Computed values

crystal & space group & system & method & remark & result & experimental value \\
\hline
Al$_2$CaSi$_2$ & No. 164 & +1% isotropic strain within the (0001) plane & DFT (PBE) & - & electronic density of states near the Fermi level (within about 0.2 eV) 0.141 states/eV per atom; elastic strain energy 1.979 meV/atom; mean in-plane normal stress in the tension-positive convention 1.520 GPa & - \\
YSc2N3 & Immm & at 8 GPa & rev-vdW-DF2 & - & calculated E$_{gap}$ 0.00 eV & - \\
AsFHg$_2$ & No. 187 & - & PBE+D3(BJ) & doubtful & mean Fermi speed 6.445 10⁵ m/s & - \\
2H-germanium carbide & - & initial structure: wurtzite & PET-MAD-S 1.6+D3(BJ) (machine-learned potential) & - & S-wave velocity of the polycrystalline material 4.990 km/s; Debye temperature (elastic) 718.8 K & - \\
R8 silicon & - & - & r2SCAN meta-GGA & without LO-TO splitting & highest phonon wavenumber at q = 0 (without LO–TO splitting) 478 cm^-1 & Si (diamond, Fd-3m): highest zone-centre phonon 521 cm⁻¹ (Raman scattering) \\
ScIn2GaO6 & R3 & +1.5% biaxial strain in the (0001) plane & r2SCAN meta-GGA & - & calculated E$_{gap}$ 2.82 eV & - \\
Mg4ZrSiO8 & C2/m & on the lattice of Mg4ZrTiO8 & DFT (PBEsol) & - & nearest-neighbor distance averaged over all atoms 1.922 Å; mean Si-site bond distance (CN = 6) 1.876 Å & - \\
FeB-type YPt & Pnma & -1.2% uniaxial strain along [001] & PET-MAD-S 1.6 (machine-learned potential) & - & cell volume per atom 22.0 Å^3/atom & - \\